Computed values

With HSE06+SOC, we obtain for conduction electrons in AgAs2Ga3Se2 (P-4m2) a max. power factor/τ (Seebeck magnitude ≥ 100 μV/K, T = 600 K) of 3.1 ×10¹⁰ W/(m K² s) and a max. power factor/τ (Seebeck magnitude ≥ 100 μV/K, T = 900 K) of 7.1 ×10¹⁰ W/(m K² s).

With r²SCAN+SOC, we obtain for p-type carriers in Cr2MgO8Sr (P-3m1) a largest ratio of power factor to scattering time at 300 K of 8.2 ×10¹⁰ W/(m K² s), a largest ratio of power factor to scattering time at 600 K of 18 ×10¹⁰ W/(m K² s) and a largest ratio of power factor to scattering time at 900 K of 27 ×10¹⁰ W/(m K² s).

Calculations on conduction electrons in cubic double perovskite Ba2CaMoO6 with r²SCAN+SOC yield a largest ratio of power factor to scattering time at 300 K of 15 ×10¹⁰ W/(m K² s), a largest ratio of power factor to scattering time at 600 K of 39 ×10¹⁰ W/(m K² s) and a largest ratio of power factor to scattering time at 900 K of 57 ×10¹⁰ W/(m K² s).

Calculations on p-type carriers in samarium vanadate (SmVO4) (I41/a) with HSE06 hybrid DFT yield a largest ratio of power factor to scattering time at 300 K of 24 ×10¹⁰ W/(m K² s), a largest ratio of power factor to scattering time at 600 K of 40 ×10¹⁰ W/(m K² s) and a largest ratio of power factor to scattering time at 900 K of 45 ×10¹⁰ W/(m K² s).

With r²SCAN+SOC, we obtain for p-type carriers in CuNaO (I4/mmm) (remark: The holes are so heavy that they may hop rather than move in bands, which the calculation assumes) a largest ratio of power factor to scattering time at 300 K of 12 ×10¹⁰ W/(m K² s), a largest ratio of power factor to scattering time at 600 K of 18 ×10¹⁰ W/(m K² s) and a largest ratio of power factor to scattering time at 900 K of 20 ×10¹⁰ W/(m K² s).

Calculations on conduction electrons in Ga4HgSb4Te (R3m) with r²SCAN+SOC (remark: The undoped crystal's own electrons and holes change the coefficient by 10 μV/K or more up to 10¹⁸ per cm³ at 600 K and up to 10¹⁹ at 900 K, and the second set's often at heavier doping and lower temperature too. Those values hang on the gap, and on giving electrons and holes the same relaxation time. r2SCAN usually makes a gap too narrow. HSE06 gives these bands a gap of 0.34 eV) yield a largest ratio of power factor to scattering time at 300 K of 9.8 ×10¹⁰ W/(m K² s), a largest ratio of power factor to scattering time at 600 K of 32 ×10¹⁰ W/(m K² s) and a largest ratio of power factor to scattering time at 900 K of 59 ×10¹⁰ W/(m K² s).

Calculations on electrons in BaAlSiH (P3m1) with r²SCAN+SOC (remark: The undoped crystal's own electrons and holes change the coefficient by 10 μV/K or more up to 10¹⁸ per cm³ at 900 K, and the second set's often at heavier doping and lower temperature too. Those values hang on the gap, and on giving electrons and holes the same relaxation time. r2SCAN usually makes a gap too narrow. HSE06 gives these bands a gap of 1.18 eV) yield a largest ratio of power factor to scattering time at 300 K of 18 ×10¹⁰ W/(m K² s), a largest ratio of power factor to scattering time at 600 K of 42 ×10¹⁰ W/(m K² s) and a largest ratio of power factor to scattering time at 900 K of 70 ×10¹⁰ W/(m K² s).

With HSE06+SOC, we obtain for electrons in cubic CsPbCl3 (Pm-3m) a max. power factor/τ (Seebeck magnitude ≥ 100 μV/K, T = 900 K) of 9.3 ×10¹⁰ W/(m K² s).